DFT results

uranium arsenide (UAs) (P63/mmc) by DFT (r2SCAN) => net spin moment 1.48 μB/atom